According to MS-B86bl, Sn2PbSe2Te (No. 156) has a theoretical band gap of 0.30 eV. At the HISS level, a nanosheet of SnVHf2S8 (No. 10) (1-layer) shows a theoretical band gap of 1.37 eV. According to r2SCAN+D3(BJ)-ATM, the (110) face of Cu3SbTe4 (No. 31) (11.1 Å thin film) has a theoretical band gap of 0.00 eV. At the HSE06 level, the (100) surface of Cs2SbOF5 (I4mm) (12.6 Å film) shows a theoretical band gap of 5.05 eV. According to LDA, CdCu2SiTe4 (No. 39) has a theoretical band gap of 0.00 eV. According to HISS+SOC, PbRhZrLi (No. 216) has a theoretical band gap of 1.56 eV. According to HSE12s, the (001) face of YLa4Se5 (No. 87) (9.0 Å thin film) has a theoretical band gap of 0.00 eV. According to WC, SnCuNb (No. 62) has a theoretical band gap of 0.00 eV. At the vdW-DF3-opt1 level, the (10-11) face of In2Ta3Se6 (No. 155) (15.1 Å thin film) shows a theoretical band gap of 0.00 eV. At the PBEsol+DMFT level, V12Ge3As (No. 202) shows a theoretical band gap of 0.00 eV. At the HISS level, the (100) face of Ni2PdCo (No. 119) (8.9 Å thin film) shows a theoretical band gap of 0.00 eV. According to r²SCAN, the (100) face of SnPd8As2 (No. 2) (4.5 Å thin film) has a theoretical band gap of 0.00 eV. According to PBEsol+DMFT, the (110) surface of Ni3Te2Se4 (C2/m) (3.6 Å film) has a theoretical band gap of 0.00 eV. According to GGA-PBEsol, the (10-11) surface of Ta6NbCo6 (R-3m) (12.6 Å film) has a theoretical band gap of 0.00 eV. At the r²SCAN level, the (10-10) face of diniobium carbide (No. 164) (13.5 Å thin film) shows a theoretical band gap of 0.00 eV. As measured, bulk NbC0.5 (alloy, orthorhombic) has a band gap of 0 eV (a metal, no gap). At the GGA-PBEsol level, the (100) face of lead diselenide (No. 140) (12.8 Å thin film) (remark: doubtful: the gap is so narrow that the bands may be crossed or inverted) shows a theoretical band gap of 0.11 eV. At the GGA-PBEsol level, Y4Al2O9 (P21/c) shows a theoretical band gap of 4.33 eV. According to HSE06, CuBa2LiP2 (No. 187) has a theoretical band gap of 1.09 eV. According to HSE12, the (101) face of AlGaSrSe4 (No. 125) (9.6 Å thin film) has a theoretical band gap of 3.23 eV. At the HSE06 level, the (010) face of Ir3ZrMg2 (No. 65) (20.1 Å thin film) shows a theoretical band gap of 0.00 eV. At the r²SCAN level, the (110) surface of Ru2AuAl3 (P4/mmm) (6.5 Å film) shows a theoretical band gap of 0.00 eV. According to r²SCAN, the (010) face of LaPTe (No. 62) (4.0 Å thin film) has a theoretical band gap of 0.82 eV. At the GGA-PBEsol level, calcium polonide (No. 225) shows a theoretical band gap of 1.22 eV. According to HISS, the (001) surface of GeO2 (C2/m) (10.5 Å film) has a theoretical band gap of 5.71 eV. Experimentally, bulk GeO2 (rutile, P42/mnm) has a band gap of 4.68 eV.